r2SCAN+rVV10 gives the (21-1) surface plane of ZnCdCuTe3 (Cm, monoclinic) a surface energy γ of 0.49 J/m².
DFT-r2SCAN gives CrNb5O6 (P4/mmm) a crystal density of 6.95 g/cm³, a decomposition energy (negative if stable) of 51 meV atom⁻¹, a cohesive energy Ec of 6.53 eV atom⁻¹ and a DOS at the Fermi level of 0.31 per eV per atom.